Computed values

HSE06 predicts that a (10-10)-oriented surface of YSc2Pd4In (space group R-3m, rhombohedral) (4.0 Å film) has a DOS within ~0.2 eV of EF of 0.508 states/eV per atom.